Relaxed structures from a DFT study of these cases:
- a top Si atom (originally bonded to 4 O) carrying 1 acac (the surface has 1 H on its O atoms) on amorphous SiO2 with 1.4 free OH per nm²
- a top Si atom (originally bonded to 4 O) carrying 2 acac (the surface has 2 H on its O atoms) on amorphous SiO2 with 1.4 free OH per nm²
- the reaction Si(acac)* + Hacac(g) → Si(acac)2* + H* (on O) at a top Si atom (originally bonded to 4 O) on amorphous SiO2 with 1.4 free OH per nm²

They can include metastable forms and reference structures, such as a clean host or a free molecule. Learned potentials proposed many of the starting structures, and made any amorphous part.

A slab (C10H24O62Si29), relaxed in r2SCAN+rVV10 with the first 34 atoms held:
125
Lattice="12.0481 0 0 -0.1842 12.0409 0 0 0 30" pbc="T T F"
H 6.495 8.504 6
H 1.397 2.37 6.221
H 5.891 4.253 6.189
H 11.44 11.547 6.235
O 0.269 11.591 6.618
O 0.771 2.226 6.933
O 8.161 3.645 7.092
H 10.633 4.226 7.212
Si 6.606 3.958 7.436
Si 6.571 8.685 7.449
Si 0.771 0.764 7.654
O 7.192 10.182 7.744
H 2.94 4.14 7.884
Si 9.444 3.98 8.027
O 5.941 2.668 8.148
O 7.549 7.546 8.092
O 5.076 8.57 8.086
O 2.237 0.405 8.21
O 6.488 5.182 8.481
O 9.145 0.083 8.704
O 11.695 0.874 8.784
O 9.067 5.368 8.81
O 3.884 10.753 8.875
O 9.703 2.679 8.951
Si 7.654 6.183 8.968
Si 7.948 10.878 9.001
Si 3.326 0.06 9.346
Si 10.2 1.178 9.301
Si 4.285 9.267 9.312
O 8.806 9.659 9.647
O 2.968 8.441 9.835
O 6.863 11.426 10.101
O 5.329 9.28 10.562
O 2.308 11.819 10.685
Si 2.99 4.278 9.372
Si 5.348 2.485 9.616
O 3.05 5.869 9.565
O 4.479 1.136 9.652
O 4.353 3.682 10.023
O 1.749 3.623 10.216
O 6.71 2.535 10.459
O 7.337 6.41 10.54
Si 2.876 7.048 10.626
O 10.397 1.08 10.891
O 1.443 6.896 11.337
Si 9.157 9.485 11.261
Si 7.654 2.502 11.737
O 9.106 3.224 11.703
O 4.125 7.11 11.672
O 10.624 10.01 11.668
Si 7.116 11.587 11.691
O 11.724 3.19 11.821
Si 1.291 3.324 11.756
O 8.989 7.95 11.764
Si 5.05 8.427 11.941
O 8.06 0.946 11.989
Si 10.409 2.255 12.014
Si 7.696 7.002 11.995
O 8.048 10.341 12.085
Si 2.009 0.276 12.163
O 1.977 1.924 12.251
O 0.348 11.768 12.515
H 10.97 5.357 12.561
O 6.45 7.9 12.557
O 1.645 4.649 12.678
Si 1.006 6.183 12.728
O 5.836 11.73 12.673
O 6.743 3.067 12.916
O 11.457 6.095 12.94
O 4.274 9.383 12.958
Si 11.271 10.688 13.015
O 7.93 5.844 13.109
O 2.892 11.716 13.24
O 10.354 1.608 13.461
O 0.063 9.505 13.787
O 1.537 7.211 13.883
O 10.099 11.293 13.944
Si 3.636 10.464 13.968
Si 6.075 12.017 14.296
Si 9.343 0.653 14.436
Si 6.996 2.704 14.477
Si 1.192 8.66 14.588
O 7.67 11.766 14.574
Si 7.777 5.5 14.698
O 5.909 1.511 14.797
O 8.434 2.1 14.789
O 2.512 9.612 14.79
H 6.789 7.481 14.869
O 4.87 11.056 14.894
O 6.869 4.198 15.13
H 2.175 3.179 15.303
H 1.205 4.681 15.327
O 9.269 5.19 15.253
O 7.116 6.785 15.448
O 11.038 3.49 15.717
C 0.125 2.908 15.846
C 1.377 3.724 15.808
O 10.077 0.715 15.994
C 0.263 1.527 16.068
O 0.665 8.285 16.085
H 1.283 1.198 16.221
H 0.367 7.37 16.154
H 11.148 10.483 16.154
C 11.339 0.551 16.252
Si 10.139 4.753 16.537
H 1.701 3.924 16.833
C 11.52 11.266 16.817
O 11.499 5.568 16.992
H 0.54 11.143 16.977
H 7.841 1.502 17.341
O 9.504 3.508 17.526
O 9.204 6.002 17.621
H 11.292 6.266 17.621
H 6.891 7.48 17.807
H 10.992 11.141 17.767
C 8.307 3.421 18.049
C 8.081 5.815 18.194
C 7.866 2.029 18.3
C 7.548 4.527 18.355
C 7.367 7.024 18.679
H 6.892 1.988 18.781
H 6.57 4.399 18.791
H 8.611 1.515 18.911
H 8.081 7.744 19.077
H 6.606 6.784 19.418

A slab (C10H24O62Si29), relaxed in r2SCAN+rVV10 with the first 34 atoms held:
125
Lattice="12.0481 0 0 -0.1842 12.0409 0 0 0 30" pbc="T T F"
H 6.495 8.504 6
H 1.397 2.37 6.221
H 5.891 4.253 6.189
H 11.44 11.547 6.235
O 0.269 11.591 6.618
O 0.771 2.226 6.933
O 8.161 3.645 7.092
H 10.633 4.226 7.212
Si 6.606 3.958 7.436
Si 6.571 8.685 7.449
Si 0.771 0.764 7.654
O 7.192 10.182 7.744
H 2.94 4.14 7.884
Si 9.444 3.98 8.027
O 5.941 2.668 8.148
O 7.549 7.546 8.092
O 5.076 8.57 8.086
O 2.237 0.405 8.21
O 6.488 5.182 8.481
O 9.145 0.083 8.704
O 11.695 0.874 8.784
O 9.067 5.368 8.81
O 3.884 10.753 8.875
O 9.703 2.679 8.951
Si 7.654 6.183 8.968
Si 7.948 10.878 9.001
Si 3.326 0.06 9.346
Si 10.2 1.178 9.301
Si 4.285 9.267 9.312
O 8.806 9.659 9.647
O 2.968 8.441 9.835
O 6.863 11.426 10.101
O 5.329 9.28 10.562
O 2.308 11.819 10.685
Si 3.002 4.285 9.371
O 3.103 5.877 9.541
O 4.481 1.132 9.65
Si 5.35 2.48 9.617
O 4.357 3.675 10.025
O 1.76 3.667 10.237
O 6.704 2.521 10.472
O 7.348 6.427 10.538
Si 2.901 7.041 10.612
O 10.364 1.052 10.891
O 1.461 6.874 11.293
Si 9.15 9.49 11.258
O 9.097 3.201 11.709
O 4.142 7.106 11.667
O 10.619 10.017 11.652
Si 7.097 11.58 11.695
Si 7.645 2.493 11.754
O 11.727 3.118 11.785
Si 1.27 3.334 11.76
O 9.024 7.942 11.782
Si 5.061 8.424 11.942
O 8.04 0.933 12.014
Si 10.399 2.234 12.014
Si 7.709 6.994 11.998
O 8.03 10.325 12.082
Si 2.009 0.291 12.159
O 1.992 1.939 12.251
H 10.857 6.834 12.437
O 0.342 11.782 12.511
O 6.469 7.901 12.554
O 1.555 4.662 12.713
O 11.407 6.102 12.738
Si 0.967 6.213 12.691
O 5.81 11.723 12.667
O 6.745 3.074 12.935
O 4.281 9.374 12.964
Si 11.26 10.707 12.998
O 7.962 5.83 13.093
O 2.88 11.71 13.237
O 10.353 1.572 13.462
O 1.544 7.255 13.818
O 0.03 9.503 13.764
O 10.079 11.267 13.94
Si 3.631 10.461 13.962
Si 6.055 12.022 14.291
Si 9.314 0.629 14.426
Si 7.019 2.704 14.494
O 7.646 11.742 14.55
Si 1.177 8.674 14.55
Si 7.911 5.468 14.688
O 5.914 1.519 14.799
O 8.447 2.075 14.784
H 1.561 3.817 14.806
O 2.5 9.608 14.779
H 6.927 7.443 14.894
O 4.851 11.065 14.895
O 9.43 5.117 15.144
O 6.974 4.203 15.152
O 7.351 6.787 15.458
H 2.347 2.47 15.672
C 1.544 3.201 15.705
O 0.051 5.567 15.729
C 0.228 2.526 15.844
O 11.163 3.198 15.762
H 0.21 6.511 15.919
O 9.98 0.602 16.021
Si 10.727 4.815 16.018
O 0.618 8.255 16.029
C 0.229 1.16 16.129
H 11.716 8.33 16.22
C 11.196 0.31 16.338
H 1.207 0.73 16.3
H 10.762 10.274 16.33
H 1.704 3.893 16.535
H 8.612 9.379 16.697
O 10.212 7.387 16.783
C 11.21 11.028 16.98
H 0.205 10.793 17.177
C 9.165 7.447 17.44
O 10.318 4.723 17.614
H 7.335 8.556 17.629
C 8.406 8.738 17.553
H 10.644 11.01 17.915
C 9.186 5.078 18.236
C 8.634 6.313 18.167
H 8.345 3.144 18.348
H 8.72 9.257 18.465
H 7.706 6.461 18.702
C 8.598 3.964 19.026
H 7.709 4.275 19.568
H 9.342 3.58 19.727

A slab (C10H24O62Si29), relaxed in r2SCAN+rVV10 with the first 34 atoms held:
125
Lattice="12.0481 0 0 -0.1842 12.0409 0 0 0 30" pbc="T T F"
H 6.495 8.504 6
H 1.397 2.37 6.221
H 5.891 4.253 6.189
H 11.44 11.547 6.235
O 0.269 11.591 6.618
O 0.771 2.226 6.933
O 8.161 3.645 7.092
H 10.633 4.226 7.212
Si 6.606 3.958 7.436
Si 6.571 8.685 7.449
Si 0.771 0.764 7.654
O 7.192 10.182 7.744
H 2.94 4.14 7.884
Si 9.444 3.98 8.027
O 5.941 2.668 8.148
O 7.549 7.546 8.092
O 5.076 8.57 8.086
O 2.237 0.405 8.21
O 6.488 5.182 8.481
O 9.145 0.083 8.704
O 11.695 0.874 8.784
O 9.067 5.368 8.81
O 3.884 10.753 8.875
O 9.703 2.679 8.951
Si 7.654 6.183 8.968
Si 7.948 10.878 9.001
Si 3.326 0.06 9.346
Si 10.2 1.178 9.301
Si 4.285 9.267 9.312
O 8.806 9.659 9.647
O 2.968 8.441 9.835
O 6.863 11.426 10.101
O 5.329 9.28 10.562
O 2.308 11.819 10.685
Si 2.998 4.284 9.372
O 4.477 1.136 9.649
Si 5.347 2.482 9.615
O 3.075 5.876 9.555
O 4.359 3.682 10.023
O 1.76 3.653 10.232
O 6.704 2.519 10.463
O 7.347 6.424 10.541
Si 2.894 7.047 10.622
O 10.364 1.055 10.891
O 1.459 6.901 11.325
Si 9.157 9.486 11.26
Si 7.646 2.494 11.743
O 9.093 3.209 11.694
O 4.142 7.106 11.668
O 10.627 10.003 11.666
Si 7.106 11.579 11.693
O 11.726 3.124 11.775
Si 1.271 3.326 11.755
O 9.017 7.939 11.788
Si 5.053 8.431 11.942
O 8.041 0.937 12.011
Si 10.396 2.245 12.004
Si 7.694 7.002 12.003
O 8.044 10.331 12.082
Si 2.012 0.286 12.163
O 1.988 1.935 12.253
H 10.836 6.8 12.55
O 0.351 11.769 12.519
O 6.463 7.923 12.55
O 1.563 4.656 12.706
Si 0.963 6.204 12.7
O 5.822 11.709 12.668
O 11.406 6.052 12.764
O 6.741 3.072 12.921
O 4.265 9.378 12.954
Si 11.273 10.69 13.013
O 7.912 5.855 13.125
O 2.893 11.721 13.238
O 10.343 1.597 13.456
O 0.045 9.486 13.776
O 1.502 7.204 13.879
O 10.095 11.285 13.942
Si 3.628 10.463 13.963
Si 6.063 12.009 14.29
Si 9.324 0.644 14.42
Si 6.992 2.699 14.48
Si 1.181 8.655 14.593
O 7.662 11.758 14.554
Si 7.759 5.498 14.715
O 5.904 1.504 14.787
O 8.433 2.097 14.795
O 2.498 9.613 14.774
H 1.502 4.007 14.873
H 6.867 7.523 14.928
O 4.862 11.05 14.892
O 6.868 4.189 15.142
O 9.27 5.201 15.241
O 7.112 6.774 15.478
O 11.101 3.329 15.697
C 0.194 2.718 15.903
C 1.426 3.541 15.86
O 10.046 0.68 15.994
H 2.318 2.949 16.042
O 0.668 8.315 16.093
C 0.264 1.359 16.163
H 0.319 7.421 16.21
H 11.017 10.38 16.216
C 11.266 0.435 16.32
Si 10.308 4.647 16.31
H 1.256 0.982 16.373
H 1.353 4.359 16.58
O 11.424 5.729 16.774
C 11.345 11.149 16.921
H 0.338 10.986 17.185
H 7.799 2.176 17.292
H 10.941 6.318 17.394
O 9.559 4.023 17.629
H 10.713 11.033 17.805
H 6.42 7.694 17.934
C 8.282 4.095 18.046
O 9.382 6.855 18.01
C 7.662 2.755 18.209
C 7.648 5.258 18.323
C 8.208 6.597 18.285
H 6.607 2.824 18.459
H 6.611 5.176 18.621
C 7.258 7.709 18.634
H 7.769 8.666 18.579
H 8.187 2.212 19
H 6.849 7.558 19.636
